gas-phase abstraction Rh(EtCp)(CO)2 + Cl → Rh(cyclo[C(CHCH3)CHCHCHCH])(CO)2 + HCl by ωB97X-D3(BJ) -> q_Hirshfeld(Rh) in product 1 0.21 e, length of the newly formed Cl–H bond in the second product 1.28 Å, Mayer bond index for the Cl-H bond formed in the second product 0.99, partial atomic charge of chlorine in the second product (Hirshfeld method) -0.13 e
Ge(111) surface with each topmost Ge atom bonded to one H atom, etch step (*Ge)SiH2F + HCl(g) → *GeH + SiH2ClF(g) (HCl breaking the last Si-Ge back bond), 1.25 nm² cell by rev-vdW-DF2//r2SCAN+rVV10 (remark: r2SCAN+rVV10 missed its lab check on barriers) -> forward barrier from the adsorbed state 1.06 eV, TS energy relative to isolated reactants 0.85 eV, Ea,rev (from adsorbed products) 1.64 eV, overall energy barrier (largest increase from any state to a subsequent one, including desorption) 1.06 eV
Al3Pd2 (No. 164), free-standing 1.03 nm diameter [10-10] nanowire, 38 atoms per repeat, as Al22Pd16, 300 K, current along the wire by RPBE on rescaled r2SCAN geometries (remark: not checked against measurements) -> ballistic conductance Gb 3.05 G₀, area-normalized ballistic conductance 0.278 ×10¹⁵ S/m², Sharvin conductance per unit area relative to the bulk value 0.496, electrical conductivity normalized to the bulk value for the same constant relaxation time 0.210
α-cristobalite SiO2(101) with 4.9 single silanols per nm², etch step (*O)3SiBr + HCl(g) → (*O)2SiBrCl + *OH (HCl breaking the Si-O back bond), 1.63 nm² cell by HSE06-D3(BJ)//r2SCAN+rVV10 with a CCSD(T) cluster correction (remark: r2SCAN+rVV10 missed its lab check on barriers) -> forward barrier from the adsorbed state 2.01 eV
bare Nb(110) following iodine adsorption, 1.1 × 10¹⁴ cm⁻² I added, reaction 1/2 I2(g) → I(surface), 0.92 nm² cell by rev-vdW-DF2//r2SCAN+rVV10 (remark: r2SCAN+rVV10 missed its lab check) -> mean ΔE_rxn from zero up to this coverage -2.93 eV
GdScO3 in its perovskite form, (111) film at +2% biaxial strain, space group P21/c, pseudocubic axes a ≤ b ≤ c, single domain at 0 K and fixed strain by GGA-PBEsol (remark: not checked against measurements) -> average total (electronic + ionic) dielectric constant 26.2, static dielectric constant εs normal to the film plane 27.6, static dielectric tensor component εaa 24.0, static κ along the b axis 24.0, static permittivity εc 30.6
Mg at the Ir/α-Al2O3 coincidence phase boundary, (111) plane of Ir against the Al-terminated (0001) plane of α-Al2O3, one solute atom per 0.77 nm², matched at 3:1 surface cells, rotated by 30°, Al2O3 strained by -1.1% and -1.1% by RPBE (remark: the same calculation in r2SCAN missed its lab check; an idealized interface, with no sites tried inside the Al2O3; the cell's two interfaces act on each other across the thin layer) -> effect of solute on work of separation, per solute atom, Rice-Wang (positive = cohesion-enhancing, negative = embrittling), Ir-side fracture surface carrying the solute -0.19 eV
Al3InAs4 (No. 215), W interstitial defect, an ordered alloy by r²SCAN (remark: the spin is unsure; a lower state may be missing) -> no. of unpaired e⁻ (charge +3) 3, no. of unpaired e⁻ (charge +2) 2, no. of unpaired e⁻ (charge +1) 1, no. of unpaired e⁻ (charge 0) 0.0, m_loc(W), q = +3, PAW-sphere projection 2.13 Bohr magnetons, m_loc(W), q = +2, PAW-sphere projection 1.41 Bohr magnetons
substitutional Hf replacing one Si atom at a depth of 4.5 Å beneath the Si-terminated hexagonal MoSi2(10-11) surface by r2SCAN+rVV10 on rescaled rev-vdW-DF2 geometries (remark: the same calculation in rev-vdW-DF2 missed its lab check on pure metals) -> substitutional energy of Hf at the Si site (μ_Hf and μ_Si from the pure solids) 1.43 eV
Ga-Zn-O in the amorphous phase (Ga:Zn at. ratio 1:2), O atom (bonded to 1 Ga and 3 Zn; 2.94 Å from the defect) at interstitial H (charge -1; as H on metal; nearest metals Zn at 1.6 Å, Zn at 1.7 Å, Zn at 2.9 Å, Zn at 3.1 Å and Ga at 3.2 Å) by LAK on r2SCAN geometries (remark: such values missed their lab check; a learned potential made the glass; usually not the lowest form at this charge) -> electric quadrupole coupling constant C_Q of the O-17 nucleus 2.90 MHz
otherwise clean silicon(001)-2×1, strained by +3.0% in-plane, reaction SiH2Cl* → SiH2* + Cl* (decomposition of an adsorbed fragment; the group's Cl moves to a surface Si atom that is three or more bonds from its site, and its Si atom bonds to a surface Si atom that is two bonds from its site) at the two atoms of one dimer (Si-SiH2Cl and Si-Cl), 2.51 nm² cell by HSE06-D3(BJ)//r2SCAN+rVV10 (remark: r2SCAN+rVV10 missed its lab check on barriers; a bare dimer is flat rather than buckled in some state; on this stretched face a flat dimer may be lower; the path was followed in a higher electronic state; the reference surface relaxed to a lower form) -> activation barrier 0.83 eV
In-Zn-O in the amorphous phase (In:Zn at. ratio 1:5), O atom (bonded to 4 Zn at 1.91 to 2.03 Å), defect-free, quenched sample 6 by HSE06 on r2SCAN geometries (remark: such values missed their lab check; a learned potential made the glass) -> electric quadrupole coupling constant C_Q of the O-17 nucleus 2.25 MHz
aqueous-phase scission of the silicon–oxygen bond in SiF3-OSiH3 (a molecular model for SiO2) by H3PO4, no further explicit waters, etchant at 1 mol/L, associative path by DLPNO-CCSD(T)/CBS//B3LYP-D4 plus ωB97M-V/SMD solvation (remark: this method missed its lab check; in ωB97M-V/SMD it lies below a neighboring minimum, so is no barrier from that side) -> ΔG(separated reactants → TS2) at 25 °C (H transfer) 55.8 kJ/mol
Hf0.5Zr0.5O2 in space group Pca2₁ (No. 29), (011) film at +3% biaxial strain, one quasi-random Hf16Zr16O64 cell, uniform polarization reversal with oxygen crossing the cation planes, through Pbcm by LDA (remark: not checked against measurements) -> polarization switching barrier 140.1 meV per formula unit, ½ΔP on switching, c-axis component 70.7 μC/cm²
tetragonal rutile SnO2, O vacancy, net spin 1 μB at charge +1 and 0 μB at charge 0 by r²SCAN (remark: from an extrapolated curve; such values missed their lab check) -> reorganization energy in charge state 0, from the optimized geometry of charge state +1 0.63 eV, Huang–Rhys factor on the q = 0 potential energy surface, starting from the q = +1 structure 23
O interstitial near the interface of SiO2 on both c-plane faces of 4H-SiC (model no. 3), 5.6 Å into the 4H-SiC from interface 1, the Si face, (0001), of 4H-SiC against SiO2, bonded to 1 C + 2 Si at charge +2, bonded to 4 Si at charge -2, Fermi level at the VBM of 4H-SiC, against O2 molecules by HISS (remark: one site in one model; a charge may be bound only by the small cell; not checked against measurements) -> formation energy of the defect with charge q = -1 4.84 eV
gas-phase protolysis YCp3 + HCOOH → Y(HCOO)Cp2 + CpH by transition-state theory with Eckart tunneling on r2SCAN-D4//ωB97X-D3(BJ) (remark: the same calculation in ωB97M-V missed its lab check on rates; overstated, as the saddle lies below the reactants) -> log10 rate constant (cm3 molecule-1 s-1, 100 °C, high-P limit) -9.5, log10 rate constant (cm3 molecule-1 s-1, 200 °C, high-P limit) -9.7, log10 rate constant (cm3 molecule-1 s-1, 300 °C, high-P limit) -10.3, log10 rate constant (cm3 molecule-1 s-1, 400 °C, high-P limit) -10.8
Fe diffusion along the coincidence interface of Cu(111) with β-Si3N4(0001), matched at 9:1 surface cells, rotated by 0°, Si3N4 strained by -0.3% and -0.3% by GGA-PBEsol (remark: the same calculation in r2SCAN missed its lab check; an idealized interface; may depend on the cell's width) -> Fe interstitial(cy) migration barrier along [-101] 2.22 eV, Fe interstitial(cy) migration barrier along [1-21] 2.22 eV
CC(O)CCHO adsorbed on Ir(100) by optB88-vdW//rev-vdW-DF2 (remark: the same calculation in rev-vdW-DF2 missed its lab check) -> formation energy E_f with respect to gaseous CH4, H2O and H2 4.91 eV
In-Ga-O in the amorphous phase (In:Ga at. ratio 3:1), In atom (with a share of the trapped electrons; neighbours O at 2.06, 2.10, 2.24 and 2.32 Å; nearest metal In at 2.66 Å; 5.21 Å from the defect) at interstitial H (charge -1; as a hydroxyl; nearest metals In at 2.5 Å, In at 2.5 Å, In at 2.8 Å, In at 3.0 Å and In at 3.3 Å) by LAK on r2SCAN geometries (remark: such values missed their lab check, which had only other elements; a learned potential made the glass; it may ionize in a larger cell; metals trap two of the electrons, and in HSE06 such forms are almost never as stable as charge +1; includes a lasting rearrangement of the glass) -> ¹¹⁵In NQCC (C_Q) 199 MHz, asymmetry parameter of the nuclear quadrupole interaction 0.47
Al3Nb (No. 139), Rh on the Al site, the lowest of the inequivalent sites by PBEsol on r2SCAN geometries (remark: not checked against measurements) -> solution energy of Rh relative to bulk Rh and bulk Al 0.02 eV
clean α-Al2O3(0001) slab, Ti atom (bonded to 4 I, and to 3 O of the surface) of intact adsorbed TiI4, coverage 0.73 per nm² by r2SCAN on r2SCAN+rVV10 geometries (remark: partly dissociated, with a bond stretched by over 18%; at best metastable, as a reacted form is lower) -> Q_Bader of Ti (ground state) 1.96 e
clean wurtzite ZnO(10-10), C atom (in C2H6N; bonded to 3 H and N; C-N 1.45 Å) of the adsorbed product of the step Hf(NMe2)4 → Hf(NMe2)3* + NMe2*, coverage 0.75 per nm² by PBEsol ΔSCF on r2SCAN+rVV10 geometries (remark: not checked against measurements; the product may have lower forms) -> C 1s CLS referenced to C bonded to 3 H and N in free Hf(NMe2)4, average of 8 like atoms -0.98 eV
unsupported 8-cation-layer HfO2 (011) slab cleaved from the centrosymmetric orthorhombic Pbcn phase, indexed on a 4.9 × 5.7 × 5.2 Å cell, with 3 H2O taken up on each face per 38 Å² cell by r2SCAN+rVV10 (remark: not checked against measurements) -> average cation Bader charge in cation layer 1 from the surface (averaged over both surfaces) 2.67 e, average cation Bader charge in cation layer 2 from the surface (averaged over both surfaces) 2.66 e, average cation Bader charge in cation layer 3 from the surface (averaged over both surfaces) 2.66 e, average cation Bader charge in cation layer 4 from the surface (averaged over both surfaces) 2.67 e